transition-state theory with Eckart tunneling on ωB97M-V//ωB97X-D3(BJ) gives the gas-phase abstraction Rh(EtCp)(chd) + Br → Rh(cyclo[CH2CHCHCHCHCH])(EtCp) + HBr (chd: 1,3-cyclohexadiene) (remark: not checked against measurements; overstated, as the saddle lies below the reactants) a decadic logarithm of the fraction of reactive collisions in the infinite-pressure limit at 100 °C of -1.9, a decadic logarithm of the fraction of reactive collisions in the infinite-pressure limit at 200 °C of -2.1, a decadic logarithm of the fraction of reactive collisions in the infinite-pressure limit at 300 °C of -2.2 and a decadic logarithm of the fraction of reactive collisions in the infinite-pressure limit at 400 °C of -2.3.

transition-state theory with Eckart tunneling on ωB97M-V//ωB97X-D3(BJ) gives PtCl2(CO) + SiHCl3 → PtH(SiCl3)Cl2(CO) (gas phase, oxidative addition) (remark: this method missed its lab check on rates; overstated, as the saddle lies below the reactants; may be far slower at low pressure; another path may be far faster) a decadic logarithm of the fraction of reactive collisions in the infinite-pressure limit at 100 °C of -1.5, a decadic logarithm of the fraction of reactive collisions in the infinite-pressure limit at 200 °C of -2.5, a decadic logarithm of the fraction of reactive collisions in the infinite-pressure limit at 300 °C of -3.2 and a decadic logarithm of the fraction of reactive collisions in the infinite-pressure limit at 400 °C of -3.6.